First-principles data

Formula & System & Method & Remark & XPS chemical shift ΔE_b of the In 3d level relative to its mean in the defect-free film [eV] \\
\hline
In-Ga-O in the amorphous phase (In:Ga at. ratio 2:1) & In atom (neighbours O at 2.12, 2.18, 2.19, 2.24 and 2.37 Å; H at 1.79 Å; nearest metal In at 3.20 Å; 1.79 Å from the defect) at an O vacancy holding one H (charge -1; as H on metal; the missing O was bonded to 2 In and 1 Ga; nearest metals Ga at 1.6 Å, In at 1.9 Å, In at 2.4 Å, In at 3.1 Å and Ga at 3.1 Å) & HSE06 ΔSCF on r²SCAN geometries & not checked against measurements; a learned potential made the glass; metals trap two of the electrons, and in HSE06 such forms are almost never as stable as charge +1; without the cell's charged background, about 0.2 eV higher per unit of positive charge & -0.08 \\
amorphous In-Ga-Zn oxide (In:Ga:Zn = 1:2:1) & In atom (with a share of the trapped electrons; neighbours O at 2.21, 2.26 and 2.31 Å; nearest metal Zn at 2.75 Å; 1.64 Å from the defect) at an O vacancy holding one H (charge -1; as H on metal; the missing O was bonded to 1 In, 1 Ga and 1 Zn; nearest metals In at 1.6 Å, Zn at 1.9 Å, Ga at 2.1 Å, Ga at 3.1 Å and Ga at 3.3 Å) & r²SCAN ΔSCF & not checked against measurements; a learned potential made the glass; it may ionize in a larger cell; metals trap two of the electrons, and in HSE06 such forms are almost never as stable as charge +1; includes a lasting rearrangement of the glass; without the cell's charged background, about 0.2 eV higher per unit of positive charge & -0.58 \\
amorphous In-Ga-Zn-O (In:Ga:Zn = 10:1:1) & In atom (with a share of the trapped electrons; neighbours O at 2.09, 2.20, 2.31 and 2.32 Å; nearest metal In at 2.89 Å; 2.71 Å from the defect) at interstitial H (charge -1; as a hydroxyl; nearest metals Ga at 2.5 Å, In at 2.7 Å, In at 2.9 Å, In at 2.9 Å and In at 2.9 Å) & HSE06 ΔSCF on r²SCAN geometries & not checked against measurements; a learned potential made the glass; metals trap two of the electrons, and in HSE06 such forms are almost never as stable as charge +1; without the cell's charged background, about 0.2 eV higher per unit of positive charge & -0.35 \\
In-Ga-O in the amorphous phase (In:Ga at. ratio 3:1) & In atom (neighbours O at 2.01, 2.18, 2.19, 2.31 and 2.34 Å; H at 1.86 Å; nearest metal In at 3.12 Å; 1.86 Å from the defect) at an O vacancy holding one H (charge +1; as H on metal; the missing O was bonded to 3 In and 1 Ga; nearest metals In at 2.0 Å, In at 2.1 Å, Ga at 2.1 Å, In at 2.7 Å and Ga at 3.7 Å) & HSE06 ΔSCF on r²SCAN geometries & not checked against measurements; a learned potential made the glass; without the cell's charged background, about 0.2 eV higher per unit of positive charge & -0.07 \\
In-Ga-O in the amorphous phase (In:Ga at. ratio 1:2) & In atom (with a share of the trapped electrons; neighbours O at 2.08, 2.30, 2.33, 2.39 and 2.41 Å; nearest metal In at 2.92 Å; 2.48 Å from the defect) at interstitial H (charge -1; as a hydroxyl; nearest metals In at 2.5 Å, In at 2.5 Å, In at 2.5 Å, Ga at 2.9 Å and Ga at 3.1 Å) & r²SCAN ΔSCF & not checked against measurements; a learned potential made the glass; metals trap two of the electrons, and in HSE06 such forms are almost never as stable as charge +1; includes a lasting rearrangement of the glass; without the cell's charged background, about 0.2 eV higher per unit of positive charge & -0.57 \\
amorphous In-Ga-Zn oxide (In:Ga:Zn = 2:3:1) & In atom (with a share of the trapped electrons; neighbours O at 2.14, 2.15 and 2.17 Å; nearest metal Ga at 2.69 Å; 1.69 Å from the defect) at an O vacancy (charge 0; the missing O was bonded to 1 In and 2 Ga; nearest metals Ga at 1.6 Å, In at 1.7 Å, Ga at 2.8 Å, Ga at 3.2 Å and Ga at 3.6 Å) & r²SCAN ΔSCF & not checked against measurements; a learned potential made the glass; includes a lasting rearrangement of the glass & -0.27 \\
amorphous In₂O₃ (a-In₂O₃) & In atom (neighbours O at 2.10, 2.19, 2.20 and 2.39 Å; H at 1.75 Å; nearest metal In at 3.41 Å; 1.75 Å from the defect) at an O vacancy with one H 2.8 Å away (charge -1; as H on metal; the missing O was bonded to 4 In; the metals nearest to the vacant site are In at 1.8 Å, In at 2.1 Å, In at 2.1 Å, In at 2.6 Å and In at 3.7 Å) & LAK ΔSCF on r²SCAN geometries & not checked against measurements; a learned potential made the glass; it may ionize in a larger cell; metals trap two of the electrons, and in HSE06 such forms are almost never as stable as charge +1; without the cell's charged background, about 0.2 eV higher per unit of positive charge & -0.07 \\
amorphous In-Ga-Zn-O (In:Ga:Zn = 3:1:1) & In atom (neighbours O at 2.05, 2.12, 2.14, 2.17, 2.23 and 2.63 Å; nearest metal In at 3.13 Å; 2.89 Å from the defect) at interstitial H (charge +1; as a hydroxyl; nearest metals In at 2.3 Å, In at 2.6 Å, In at 2.7 Å, In at 2.9 Å and In at 3.3 Å) & HSE06 ΔSCF on r²SCAN geometries & not checked against measurements; a learned potential made the glass; includes a lasting rearrangement of the glass; without the cell's charged background, about 0.2 eV higher per unit of positive charge & -0.40 \\